DFT results

At the B3LYP-D4/C-PCM level, TS2 for cleavage of the Al–N bond of the AlN model cluster AlCl₂(H₂O)-NHAl(OH)₂(H₂O) by H₃PO₄ in water (3 further explicit waters, etchant at 1 mol/L, a path on which the metal first binds the new group; at this point: Al-N breaks) shows an internuclear distance of the scissile Al–N bond to the leaving group of 3.049 Å and an imaginary frequency magnitude of 94 cm-1.
According to B3LYP-D4/C-PCM, AlN cluster Al(OH)₂(H₂O)-NH₂, first transition state of aqueous Al-N bond oxidation by H₂O₂ (3 further explicit waters, etchant at 1 mol/L, multistep oxidation; at this point: Al-O forms and 2 H transfers) has an internuclear distance of the scissile Al–N bond to the leaving group of 2.025 Å, an imaginary frequency magnitude of 1216 cm-1, a bond-forming Al–O distance of 2.069 Å and an angle θ between the incipient bond and the bond to the leaving group (LG) of 177 °.
At the B3LYP-D4/C-PCM level, the TS2 structure for aqueous-phase Al–N scission of AlF₂(H₂O)-NHAl(OH)₂(H₂O) (a molecular model of AlN) by the HF₂⁻ anion (3 further explicit waters, etchant at 1 mol/L, a path on which the metal first binds the new group; at this point: Al-F forms) shows an internuclear distance of the scissile Al–N bond to the leaving group of 2.002 Å, an imaginary frequency magnitude of 95 cm-1, a bond-forming Al–F distance of 2.815 Å and an angle θ between the incipient bond and the bond to the leaving group (LG) of 90 °.
At the B3LYP-D4/C-PCM level, the intermediate in the aqueous cleavage of the Al-N bond of Al(NH2)2(NH3)-NHAl(NH2)2(NH3) (a cluster model of AlN) by HF with H3O⁺ (3 further explicit waters, etchant at 1 mol/L, its parts already together, a path on which the metal first binds the new group; at this point: with the bond whole and a new group other than water on the metal) shows an internuclear distance of the scissile Al–N bond to the leaving group of 2.005 Å.